* a 2-atom Sn cluster on bare CoSi2(111), ending in a Si-Co-Si trilayer, lowest flat-lying form: r2SCAN+rVV10 min. d(Sn–Sn), intracluster 3.58 Å, nearest-neighbour distance to surface Co 2.62 Å, Bader net charge on the supported cluster (positive = electron-deficient) 0.85 e, cluster-projected net spin moment, Hirshfeld scheme 0.0 μ_B, adhesion energy of the cluster to the support, without cluster relaxation energy (positive = attractive) 6.68 eV